First-principles data

hexagonal SiC (space group P6$_{3}$/mmc, no. 194) was studied in r2SCAN meta-GGA, where its DOS within ~0.2 eV of E$_{F}$ equals 0.074 states/eV per atom and its energy difference ΔE with respect to the P63mc phase equals 860.9 meV atom⁻¹.
monoclinic TiPtPd$_{2}$Si$_{4}$ (space group Pm, no. 6) (applied [010]–[001] shear of +6.75%) was studied in DFT (PBE), where its DOS within ~0.2 eV of E$_{F}$ equals 0.527 states/eV per atom, its E$_{strained}$ − E$_{unstrained}$ equals 13.62 meV atom⁻¹ and its shear stress τ equals 4.217 GPa.
Within DFT (PBE), cubic MgAgZn$_{2}$ (space group Fm$\bar{3}$m, no. 225) is found to have a DOS within ~0.2 eV of E$_{F}$ of 0.243 states/eV per atom and a mean magnitude of the group velocity on the Fermi surface of 12.88 10⁵ m/s.
tetragonal Mn$_{3}$Ag$_{2}$Cu$_{5}$ (space group P4/mmm, no. 123) was studied in r2SCAN meta-GGA, where its DOS within ~0.2 eV of E$_{F}$ equals 0.402 states/eV per atom, its spin polarisation of the electronic states near the Fermi level equals -25.19 % and its highest spin moment of any atom equals 3.684 μ_B.
tetragonal ScBiO$_{3}$ (space group I4/mcm, no. 140) was studied in DFT (PBE), where its DOS within ~0.2 eV of E$_{F}$ equals 0.583 states/eV per atom.
Within DFT (PBEsol), tetragonal Rh$_{3}$Al$_{4}$ (space group I4/mmm, no. 139) is found to have a DOS within ~0.2 eV of E$_{F}$ of 0.382 states/eV per atom.
TiMoH (space group Amm2) was studied in DFT (PBEsol), where its DOS within ~0.2 eV of E$_{F}$ equals 0.666 states/eV per atom and its mean magnitude of the group velocity on the Fermi surface equals 4.080 10⁵ m/s.
rhombohedral Co$_{3}$NiGeSi$_{3}$ (space group R3, no. 146) was studied in DFT (PBE), where its DOS within ~0.2 eV of E$_{F}$ equals 0.407 states/eV per atom.
orthorhombic Fe$_{2}$Pt$_{3}$Co$_{3}$ (space group Cmmm, no. 65) (at 20 GPa) was studied in DFT (PBE), where its DOS within ~0.2 eV of E$_{F}$ equals 0.767 states/eV per atom, its spin polarisation of the electronic states near the Fermi level equals -31.62 % and its highest spin moment of any atom equals 2.765 μ_B.
Within DFT (PBE), hexagonal Sc$_{2}$Co$_{2}$N$_{3}$Cl$_{3}$ (space group P$\bar{6}$m2, no. 187) (remark: not the ground state) is found to have a DOS within ~0.2 eV of E$_{F}$ of 0.794 states/eV per atom and a spin polarisation of the electronic states near the Fermi level of -36.10 %.
Hf3Zr2N5 (space group I4/mmm) was studied in DFT-LDA, where its DOS within ~0.2 eV of E$_{F}$ equals 0.312 states/eV per atom.
Hf3Co3Ge2Si (space group P-6) was studied in DFT (PBEsol), where its DOS within ~0.2 eV of E$_{F}$ equals 0.657 states/eV per atom and its spin polarisation of the electronic states near the Fermi level equals 0.97 %.
rhombohedral InP$_{3}$ (space group R$\bar{3}$m, no. 166) (at 2 GPa) was studied in PBEsol+D3(BJ), where its DOS within ~0.2 eV of E$_{F}$ equals 0.131 states/eV per atom.
Within DFT (PBEsol), V3RuCo2Si3 (space group Imm2) (+2.4% biaxial strain in the (001) plane) is found to have a DOS within ~0.2 eV of E$_{F}$ of 0.564 states/eV per atom, an E$_{strained}$ − E$_{unstrained}$ of 13.73 meV atom⁻¹ and a mean biaxial stress (tension positive) of 6.582 GPa.
orthorhombic VNbO$_{4}$ (space group Cmmm, no. 65) was studied in revPBE, where its DOS within ~0.2 eV of E$_{F}$ equals 0.540 states/eV per atom, its spin polarisation of the electronic states near the Fermi level equals 82.94 % and its highest spin moment of any atom equals 1.492 μ_B.
Within r2SCAN meta-GGA, tetragonal Ti$_{2}$TaNbRu$_{4}$ (space group P4/mmm, no. 123) (-1% strain applied along the [110] axis) (remark: doubtful) is found to have a DOS within ~0.2 eV of E$_{F}$ of 0.757 states/eV per atom.
Within DFT (PBE), KTiOSe (space group Pmm2) is found to have a DOS within ~0.2 eV of E$_{F}$ of 0.459 states/eV per atom, a mean magnitude of the group velocity on the Fermi surface of 1.688 10⁵ m/s, a spin polarisation of the electronic states near the Fermi level of 98.64 % and a highest spin moment of any atom of 0.723 μ_B.
Bh CoPt (at 2 GPa) was studied in DFT (PBEsol), where its DOS within ~0.2 eV of E$_{F}$ equals 0.983 states/eV per atom, its mean magnitude of the group velocity on the Fermi surface equals 3.691 10⁵ m/s, its spin polarisation of the electronic states near the Fermi level equals -63.84 % and its highest spin moment of any atom equals 1.884 μ_B. When CoPt (CuAuI type, P4/mmm) at ambient pressure is measured, the ordered moment is 1.6 μB (for Co, atomically ordered).
Within DFT (PBE), tetragonal Sr$_{2}$NbTiO$_{6}$ (space group P4/mmm, no. 123) (at 2 GPa) is found to have a DOS within ~0.2 eV of E$_{F}$ of 0.188 states/eV per atom.
Within DFT (PBE), RhCoAl2 (space group P4/mmm) is found to have a DOS within ~0.2 eV of E$_{F}$ of 0.339 states/eV per atom, a mean magnitude of the group velocity on the Fermi surface of 3.714 10⁵ m/s, a spin polarisation of the electronic states near the Fermi level of 30.92 %, a Voigt–Reuss–Hill shear modulus of 107.3 GPa, a polycrystalline Young's modulus (Hill) of 269.8 GPa and a C$_{11}$ of 296.8 GPa.
Within DFT-LDA, trigonal TiCoNiSi$_{6}$ (space group P3m1, no. 156) is found to have a DOS within ~0.2 eV of E$_{F}$ of 0.256 states/eV per atom.
Within revPBE, hexagonal MoWRu$_{4}$Co$_{2}$ (space group P$\bar{6}$m2, no. 187) (ε$_{biax}$ = -2% in the (0001) plane) is found to have a DOS within ~0.2 eV of E$_{F}$ of 1.090 states/eV per atom, a spin polarisation of the electronic states near the Fermi level of 1.02 % and a highest spin moment of any atom of 1.332 μ_B.
cubic NiV$_{2}$ (space group Fm$\bar{3}$m, no. 225) was studied in PW91, where its DOS within ~0.2 eV of E$_{F}$ equals 1.824 states/eV per atom and its mean magnitude of the group velocity on the Fermi surface equals 2.433 10⁵ m/s.
An ultrathin sheet of VSSe was studied in DFT (PBE), where its DOS within ~0.2 eV of E$_{F}$ equals 0.387 states/eV per atom, its spin polarisation of the electronic states near the Fermi level equals -11.24 % and its highest spin moment of any atom equals 0.726 μ_B.
tetragonal YAg$_{2}$ (space group I4/mmm, no. 139) (with the lattice vectors of ScAg$_{2}$) was studied in r2SCAN meta-GGA, where its DOS within ~0.2 eV of E$_{F}$ equals 0.351 states/eV per atom and its mean magnitude of the group velocity on the Fermi surface equals 6.365 10⁵ m/s.
Within r2SCAN+SOC, cubic LiOsCa$_{2}$O$_{6}$ (space group Fm$\bar{3}$m, no. 225) (at 12 GPa) is found to have a DOS within ~0.2 eV of E$_{F}$ of 0.383 states/eV per atom.
Within revPBE+D3(BJ), trigonal AlB$_{3}$N$_{3}$As (space group P3m1, no. 156) (at 4 GPa) is found to have a DOS within ~0.2 eV of E$_{F}$ of 0.209 states/eV per atom.
Within DFT (PBE), rhombohedral GaInAsN (space group R3m, no. 160) is found to have a DOS within ~0.2 eV of E$_{F}$ of 0.299 states/eV per atom.
Within DFT (PBE), cubic Te (space group Pm$\bar{3}$m, no. 221) (applied [100]–[001] shear of +1.12%) is found to have a DOS within ~0.2 eV of E$_{F}$ of 0.585 states/eV per atom, a mean magnitude of the group velocity on the Fermi surface of 15.46 10⁵ m/s, an E$_{strained}$ − E$_{unstrained}$ of 0.040 meV atom⁻¹ and a shear stress τ of 0.049 GPa.
tetragonal Ag$_{2}$Cd (space group I4/mmm, no. 139) was studied in WC, where its DOS within ~0.2 eV of E$_{F}$ equals 0.285 states/eV per atom.
Within DFT-LDA, rock-salt InAs (space group Fm-3m) (+1.6% uniaxial strain along [110], other dimensions held) is found to have a DOS within ~0.2 eV of E$_{F}$ of 0.576 states/eV per atom and a mean magnitude of the group velocity on the Fermi surface of 8.384 10⁵ m/s.
TaNbWC3 (space group P3m1) (-2.25% uniaxial strain along [0001]) was studied in rSCAN, where its DOS within ~0.2 eV of E$_{F}$ equals 0.371 states/eV per atom.